Computed values

Si(nPr)Cl3 adsorbed on Si(100)-(2×1), with one Cl on each dimer atom, coverage 0.85 per nm², intact
functional: r²SCAN+rVV10
closest nonbonded contact between adsorbate H and surface Cl: 2.81 Å